We ran DSH on Ca4AsP11 (P1, #1) (+1% biaxial strain in the (100) plane) and found that its computed band gap Eg is 1.93 eV.

When Al2GeS (I-42d) (-1.5% biaxial strain in the (110) plane, other dimensions held) is calculated with LDA (remark: without LO-TO splitting), the highest Γ-point phonon frequency is 407 cm-1.

When CsKS (R-3m, #166) is calculated with LDA, the average volume per atom is 36.0 Å^3/atom.

We ran HSEsol on TiMoGe2Si2 (C2, #5) and found that its computed band gap Eg is 0.00 eV.